Calculated properties

Calculations on the (111) facet of SrNdNi₂Ge₄ (Amm2) (non-spin-polarized) with r2SCAN yield a specific surface energy of 1.1 J m⁻².
Calculations on the (010) surface of LaPd3Pt2 (Cmmm) with r2SCAN yield a specific surface energy of 1.5 J m⁻².
Calculations on the (111) surface of W24Mo7Sb (Fm-3m) with r2SCAN yield a specific surface energy of 3.1 J m⁻².
With r2SCAN+rVV10, we obtain for the (011) facet of Zr₂CoCuGe₂ (Pmc2₁) a specific surface energy of 2.1 J m⁻².
With r2SCAN, we obtain for the (01-12) surface of Ni15BeSi24 (P3m1) (no spin) a specific surface energy of 1.8 J m⁻².
With r2SCAN+rVV10, we obtain for the (100) surface of CuPtSbS2 (Pnma) a specific surface energy of 0.6 J m⁻².
With r2SCAN+rVV10, we obtain for the (100) facet of Bi₂TiO₅ (Cmc2₁) a specific surface energy of 0.9 J m⁻².
With r2SCAN, we obtain for the (100) facet of L12 FeNi₃ a specific surface energy of 2.6 J m⁻².